Simulation summary

[ωB97M-V/SMD//B3LYP-D4 with no outer waters] [AsO₂(H₃SiO₄)₂]⁻ anion in water, tetrahedral, singlet, ligand bound by 2 O, protonated at O ×6; ligand, in any protonation state: silicate: lowest Wiberg bond order from As to the ligand's O = 0.65, highest Wiberg bond order from As to the ligand's O = 0.67, lowest Wiberg bond order from As to oxo = 1.03, highest Wiberg bond order from As to oxo = 1.19